Simulation summary

compound	system	method	remark	activation energy of the vacancy hop relative to Zr's own (barrier difference less binding) [eV]
substitutional copper on an zirconium site in a-Zr$_{41}$Si$_{11}$N$_{48}$	mean over sites	r2SCAN	not checked against measurements; a learned potential made the glass; other atoms move most in some hops; some hops don't start from their lowest state; some hops differ from the host atom's; only 2 sites gave a value; sites were chosen for an easy hop of the host's atom	-1.38
substitutional iridium on an zirconium site in a-Ru$_{50}$Zr$_{50}$	mean over sites	r2SCAN	this method missed its lab check; a learned potential made the glass; only 1 site gave a value; sites were chosen for an easy hop of the host's atom	0.13